1. NaZr₃O₆ (Cm, #8): GGA-PBEsol electronic density of states near the Fermi level (within about 0.2 eV) 0.332 states/eV per atom
2. Ti₂PtSe₆ (C2/m, #12), at 1.5 GPa: r²SCAN-L electronic density of states near the Fermi level (within about 0.2 eV) 0.126 states/eV per atom
3. MoGa (Pm-3m): vdW-DF-C09 electronic density of states near the Fermi level (within about 0.2 eV) 0.918 states/eV per atom, Fermi velocity averaged over the Fermi surface 5.403 10⁵ m/s
4. Ba₂PtCu (R3m, #160), -2.25% biaxial strain in the (0001) plane, other dimensions held: r²SCAN electronic density of states near the Fermi level (within about 0.2 eV) 0.908 states/eV per atom, Fermi velocity averaged over the Fermi surface 3.133 10⁵ m/s, ΔE vs. the undeformed cell 9.995 meV per atom, average in-plane stress (σ_xx + σ_yy)/2 (tensile > 0) -1.921 GPa
5. BeCu₂PbS₄ (I4̄2m, #121): mBEEF electronic density of states near the Fermi level (within about 0.2 eV) 0.345 states/eV per atom
6. TiCo₄Ir (F4̄3m, #216): mBEEF (remark: doubtful) electronic density of states near the Fermi level (within about 0.2 eV) 0.903 states/eV per atom, electron spin polarization in an energy window around E_F -46.55 %, largest on-site spin moment 1.765 Bohr magnetons
7. CoAgPtNiAl₄ (Pmmm, #47): HSE12s (remark: doubtful: it relaxed to a cell whose proportions differ from the given one's by over 8%) electronic density of states near the Fermi level (within about 0.2 eV) 0.182 states/eV per atom, electron spin polarization in an energy window around E_F -3.14 %, largest on-site spin moment 1.809 Bohr magnetons
8. Ti2CoAu (P4/mmm): LDA electronic density of states near the Fermi level (within about 0.2 eV) 1.388 states/eV per atom, Fermi velocity averaged over the Fermi surface 2.580 10⁵ m/s, largest on-site spin moment 0.002 Bohr magnetons
9. Ti₃MoC₃N (R3m, #160): HSE06 electronic density of states near the Fermi level (within about 0.2 eV) 0.293 states/eV per atom
10. Li2NbF6 (P312): MS-B86bl electronic density of states near the Fermi level (within about 0.2 eV) 1.136 states/eV per atom
11. TiWNbC3 (P3m1): r²SCAN electronic density of states near the Fermi level (within about 0.2 eV) 0.361 states/eV per atom
12. InS₂ (P3̄m1, #164): HISS electronic density of states near the Fermi level (within about 0.2 eV) 0.494 states/eV per atom, Fermi velocity averaged over the Fermi surface 6.202 10⁵ m/s